DFT results

Calculations on YPd₄Ge₁₂ (space group Im3̄) with r2SCAN yield an optical dielectric constant (real part, 633 nm) of 1.1 and an imaginary part of the dielectric constant at a wavelength of 633 nm of 24.
With r2SCAN, we obtain for Y₂Ni₂Ga (space group Cmmm) an optical dielectric constant (real part, 633 nm) of -5.7 and an imaginary part of the dielectric constant at a wavelength of 633 nm of 18.